Simulation summary

single tin adatom at an A-type step, with its square microfacet, on Re(0001) | RPBE (remark: the same calculation in r2SCAN+rVV10 missed its lab check on barriers) | migration barrier on the upper terrace, by hopping: 0.031 eV | hop barrier for an adatom attached at the step's foot, moving along the step: 0.538 eV | downhill hopping barrier across the step, from the upper edge: 0.152 eV | Schwoebel barrier for hopping over the step edge (descent saddle less terrace saddle): 0.230 eV | activation energy for step descent via the exchange mechanism, starting at the upper edge: 0.599 eV | Ehrlich–Schwoebel barrier for exchange (step-descent saddle energy minus terrace saddle energy): 0.677 eV
Hf adatom at a close-packed Nb(110) step | RPBE (remark: the same calculation in r2SCAN+rVV10 missed its lab check on barriers; the slab's magnetism may be an artefact) | migration barrier on the upper terrace, by hopping: 0.209 eV | hop barrier for an adatom attached at the step's foot, moving along the step: 0.327 eV | downhill hopping barrier across the step, from the upper edge: 1.346 eV | Schwoebel barrier for hopping over the step edge (descent saddle less terrace saddle): 1.090 eV | activation energy for step descent via the exchange mechanism, starting at the upper edge: 0.510 eV | Ehrlich–Schwoebel barrier for exchange (step-descent saddle energy minus terrace saddle energy): 0.253 eV
single antimony adatom at an A-type step, with its square microfacet, on Cu(111) | GGA-PBEsol (remark: the same calculation in r2SCAN+rVV10 missed its lab check on barriers) | migration barrier on the upper terrace, by hopping: 0.050 eV | hop barrier for an adatom attached at the step's foot, moving along the step: 0.342 eV | downhill hopping barrier across the step, from the upper edge: 0.666 eV | Schwoebel barrier for hopping over the step edge (descent saddle less terrace saddle): 0.513 eV | activation energy for step descent via the exchange mechanism, starting at the upper edge: 0.147 eV | Ehrlich–Schwoebel barrier for exchange (step-descent saddle energy minus terrace saddle energy): -0.007 eV
isolated Zr adatom at the B-type step (triangular microfacet) on Ti(0001) | RPBE (remark: the same calculation in r2SCAN+rVV10 missed its lab check on barriers) | migration barrier on the upper terrace, by hopping: 0.012 eV | hop barrier for an adatom attached at the step's foot, moving along the step: 0.269 eV | downhill hopping barrier across the step, from the upper edge: 1.529 eV | Schwoebel barrier for hopping over the step edge (descent saddle less terrace saddle): 1.392 eV | activation energy for step descent via the exchange mechanism, starting at the upper edge: 0.345 eV | Ehrlich–Schwoebel barrier for exchange (step-descent saddle energy minus terrace saddle energy): 0.208 eV
isolated Pt adatom at the B-type step (triangular microfacet) on Zr(0001) | RPBE (remark: the same calculation in r2SCAN+rVV10 missed its lab check on barriers; the program warned about an electronic state; the slab's magnetism may be an artefact) | migration barrier on the upper terrace, by hopping: 0.264 eV | hop barrier for an adatom attached at the step's foot, moving along the step: 0.128 eV | downhill hopping barrier across the step, from the upper edge: 1.289 eV | Schwoebel barrier for hopping over the step edge (descent saddle less terrace saddle): 1.027 eV | activation energy for step descent via the exchange mechanism, starting at the upper edge: 0.507 eV | Ehrlich–Schwoebel barrier for exchange (step-descent saddle energy minus terrace saddle energy): 0.245 eV
single Mo adatom at a B step (with a triangular microfacet) of fcc Co(111) | RPBE (remark: the same calculation in r2SCAN+rVV10 missed its lab check on barriers; the adatom is metastable, as it's lower once it enters or rearranges the surface; functionals disagree on its spin) | migration barrier on the upper terrace, by hopping: 0.331 eV | hop barrier for an adatom attached at the step's foot, moving along the step: 0.048 eV | downhill hopping barrier across the step, from the upper edge: 0.781 eV | Schwoebel barrier for hopping over the step edge (descent saddle less terrace saddle): 0.639 eV | activation energy for step descent via the exchange mechanism, starting at the upper edge: 0.097 eV | Ehrlich–Schwoebel barrier for exchange (step-descent saddle energy minus terrace saddle energy): -0.044 eV
single hafnium adatom at an A-type step, with its square microfacet, on Ni(111) | r²SCAN+rVV10 (remark: this method missed its lab check on barriers) | migration barrier on the upper terrace, by hopping: 0.073 eV | hop barrier for an adatom attached at the step's foot, moving along the step: 0.202 eV | downhill hopping barrier across the step, from the upper edge: 0.935 eV | Schwoebel barrier for hopping over the step edge (descent saddle less terrace saddle): 1.208 eV | activation energy for step descent via the exchange mechanism, starting at the upper edge: 0.202 eV | Ehrlich–Schwoebel barrier for exchange (step-descent saddle energy minus terrace saddle energy): 0.475 eV
isolated W adatom at the B-type step (triangular microfacet) on Mg(0001) | r²SCAN+rVV10 (remark: this method missed its lab check on barriers; the search for paths was incomplete; the adatom is metastable, as it's lower once it enters or rearranges the surface; a saddle lies slightly off the traced path; functionals disagree on its spin) | migration barrier on the upper terrace, by hopping: 0.072 eV | hop barrier for an adatom attached at the step's foot, moving along the step: 0.153 eV | downhill hopping barrier across the step, from the upper edge: 0.544 eV | Schwoebel barrier for hopping over the step edge (descent saddle less terrace saddle): 0.472 eV | activation energy for step descent via the exchange mechanism, starting at the upper edge: 0.007 eV | Ehrlich–Schwoebel barrier for exchange (step-descent saddle energy minus terrace saddle energy): -0.065 eV
a single Zn adatom at an A step (with a square microfacet) of Ag(111) | r²SCAN+rVV10 (remark: this method missed its lab check on barriers) | migration barrier on the upper terrace, by hopping: 0.069 eV | hop barrier for an adatom attached at the step's foot, moving along the step: 0.308 eV | Schwoebel barrier for hopping over the step edge (descent saddle less terrace saddle): 0.115 eV | activation energy for step descent via the exchange mechanism, starting at the upper edge: 0.209 eV | Ehrlich–Schwoebel barrier for exchange (step-descent saddle energy minus terrace saddle energy): 0.142 eV
single platinum adatom at an A-type step, with its square microfacet, on Pd(111) | r²SCAN+rVV10 (remark: this method missed its lab check on barriers; the adatom is metastable, as it's lower once it enters or rearranges the surface; the slab's magnetism may be an artefact) | migration barrier on the upper terrace, by hopping: 0.154 eV | hop barrier for an adatom attached at the step's foot, moving along the step: 0.595 eV | downhill hopping barrier across the step, from the upper edge: 0.733 eV | Schwoebel barrier for hopping over the step edge (descent saddle less terrace saddle): 0.594 eV | activation energy for step descent via the exchange mechanism, starting at the upper edge: 0.168 eV | Ehrlich–Schwoebel barrier for exchange (step-descent saddle energy minus terrace saddle energy): 0.030 eV
single iron adatom at an A-type step, with its square microfacet, on Rh(111) | RPBE (remark: the same calculation in r2SCAN+rVV10 missed its lab check on barriers) | migration barrier on the upper terrace, by hopping: 0.184 eV | hop barrier for an adatom attached at the step's foot, moving along the step: 0.545 eV | downhill hopping barrier across the step, from the upper edge: 0.495 eV | Schwoebel barrier for hopping over the step edge (descent saddle less terrace saddle): 0.465 eV | activation energy for step descent via the exchange mechanism, starting at the upper edge: 0.413 eV | Ehrlich–Schwoebel barrier for exchange (step-descent saddle energy minus terrace saddle energy): 0.383 eV
isolated Rh adatom at the B-type step (triangular microfacet) on Zn(0001) | RPBE (remark: the same calculation in r2SCAN+rVV10 missed its lab check on barriers; probably depends on the cell's size) | migration barrier on the upper terrace, by hopping: 1.057 eV
single bismuth adatom at an A-type step, with its square microfacet, on Al(111) | GGA-PBEsol (remark: the same calculation in r2SCAN+rVV10 missed its lab check on barriers) | migration barrier on the upper terrace, by hopping: 0.160 eV | hop barrier for an adatom attached at the step's foot, moving along the step: 0.320 eV | downhill hopping barrier across the step, from the upper edge: 0.454 eV | Schwoebel barrier for hopping over the step edge (descent saddle less terrace saddle): 0.279 eV | activation energy for step descent via the exchange mechanism, starting at the upper edge: 0.369 eV | Ehrlich–Schwoebel barrier for exchange (step-descent saddle energy minus terrace saddle energy): 0.193 eV
Rh adatom at a close-packed Au(100) step | GGA-PBEsol (remark: the same calculation in r2SCAN+rVV10 missed its lab check on barriers; a lower route may have been missed; the adatom is metastable, as it's lower once it enters or rearranges the surface; functionals disagree on its spin) | migration barrier on the upper terrace, by hopping: 1.308 eV | hop barrier for an adatom attached at the step's foot, moving along the step: 0.721 eV | downhill hopping barrier across the step, from the upper edge: 1.630 eV | Schwoebel barrier for hopping over the step edge (descent saddle less terrace saddle): 0.259 eV | activation energy for step descent via the exchange mechanism, starting at the upper edge: 0.441 eV | Ehrlich–Schwoebel barrier for exchange (step-descent saddle energy minus terrace saddle energy): -0.930 eV
isolated Ni adatom at the B-type step (triangular microfacet) on Hf(0001) | GGA-PBEsol (remark: the same calculation in r2SCAN+rVV10 missed its lab check on barriers) | migration barrier on the upper terrace, by hopping: 0.225 eV | hop barrier for an adatom attached at the step's foot, moving along the step: 0.107 eV | downhill hopping barrier across the step, from the upper edge: 1.429 eV | Schwoebel barrier for hopping over the step edge (descent saddle less terrace saddle): 1.162 eV | activation energy for step descent via the exchange mechanism, starting at the upper edge: 0.558 eV | Ehrlich–Schwoebel barrier for exchange (step-descent saddle energy minus terrace saddle energy): 0.291 eV
In adatom at a close-packed W(110) step | r²SCAN+rVV10 (remark: this method missed its lab check on barriers; the slab's magnetism may be an artefact) | migration barrier on the upper terrace, by hopping: 0.284 eV | hop barrier for an adatom attached at the step's foot, moving along the step: 0.288 eV | downhill hopping barrier across the step, from the upper edge: 0.508 eV | Schwoebel barrier for hopping over the step edge (descent saddle less terrace saddle): 0.285 eV
single chromium adatom at an A-type step, with its square microfacet, on Ru(0001) | r²SCAN+rVV10 (remark: this method missed its lab check on barriers; functionals disagree on its spin; the slab's magnetism may be an artefact) | migration barrier on the upper terrace, by hopping: 0.172 eV | hop barrier for an adatom attached at the step's foot, moving along the step: 0.495 eV | activation energy for step descent via the exchange mechanism, starting at the upper edge: 0.695 eV | Ehrlich–Schwoebel barrier for exchange (step-descent saddle energy minus terrace saddle energy): 0.709 eV
single indium adatom at an A-type step, with its square microfacet, on Pt(111) | GGA-PBEsol (remark: the same calculation in r2SCAN+rVV10 missed its lab check on barriers) | migration barrier on the upper terrace, by hopping: 0.102 eV | hop barrier for an adatom attached at the step's foot, moving along the step: 0.435 eV | downhill hopping barrier across the step, from the upper edge: 0.191 eV | Schwoebel barrier for hopping over the step edge (descent saddle less terrace saddle): 0.077 eV | activation energy for step descent via the exchange mechanism, starting at the upper edge: 0.674 eV | Ehrlich–Schwoebel barrier for exchange (step-descent saddle energy minus terrace saddle energy): 0.559 eV